{"formula": "amorphous SiO2 with 4.1 OH per 100 Å² of surface", "case": "tris(methylcyclopentadienyl)yttrium adsorbed on a full inhibitor layer of (dimethylamino)trimethylsilane (bound by SiMe3(NMe2) + H* → SiC3H9* + C2H7N; 2.8 per nm²), less one molecule per cell,, 1.45 nm² cell, gas at 10 Pa", "xc": "transition-state theory on rev-vdW-DF2//r²SCAN+rVV10", "remark": "not checked against measurements; one patch of a glass that a learned potential made; the slab has a lower form; with estimated vibrations", "log10 of the equilibrium site occupancy (fraction of sites) by the intact molecule at 250 °C, neglecting reactions": -6.9}
{"formula": "bare TiN(100)", "case": "TiBr4 adsorbed on a full inhibitor layer of butanethiol (bound by BuSH → C4H9S* + ½ H2; 5.6 per nm²), less one molecule per cell,, 1.78 nm² cell, gas at 10 Pa", "xc": "transition-state theory on rev-vdW-DF2//r²SCAN+rVV10", "remark": "not checked against measurements; the reference layer relaxed to a lower form; with estimated vibrations", "log10 of the equilibrium site occupancy (fraction of sites) by the intact molecule at 400 °C, neglecting reactions": -10.7}
{"formula": "amorphous HfO2 with 6.7 OH per 100 Å² of surface", "case": "H2O adsorbed on a full inhibitor layer of acetic acid (bound by AcOH + OH* → C2H3O2* + H2O; 6.7 per nm²), 1.19 nm² cell, gas at 10 Pa", "xc": "transition-state theory on HSE06-D3(BJ)//r²SCAN+rVV10", "remark": "r2SCAN+rVV10 missed its lab check on layers' densities and losses; one patch of a glass that a learned potential made", "log10 of the equilibrium site occupancy (fraction of sites) by the intact molecule at 250 °C, neglecting reactions": -6.6}
{"formula": "clean W(110) surface", "case": "HfCl4 adsorbed on a full inhibitor layer of butylsilane (bound by SiH3(nBu) → SiC4H11* + ½ H2; 4.7 per nm²), less one molecule per cell,, 1.48 nm² cell, gas at 10 Pa", "xc": "transition-state theory on r²SCAN+rVV10", "remark": "not checked against measurements; the reference layer relaxed to a lower form; with estimated vibrations", "log10 of the equilibrium site occupancy (fraction of sites) by the intact molecule at 250 °C, neglecting reactions": -7.2}